Crystal  Space group  System  Theory  Result
tristrontium silicate  P4/ncc, No. 130  Ir incorporated on the Sr sublattice (IrSr) (6-fold site), substituted fraction x = 1/12  M08-SO  calculated largest gap near E_F 5.629 eV; calculated highest occupied to lowest unoccupied eigenvalue gap 5.629 eV; total spin magnetic moment of the cell 1 μB; largest atomic spin magnetic moment 0.894 μB
MnP-type palladium monosilicide  -  Cu incorporated on the Pd sublattice (CuPd), substituted fraction x = 1/16  DFT-r2SCAN  lattice parameter along the a axis 5.587 Å; cell length b 3.427 Å; lattice constant c 6.134 Å; mean dopant-site bond length (CN = 10) 2.632 Å; ΔV_atom/V_atom -0.526 %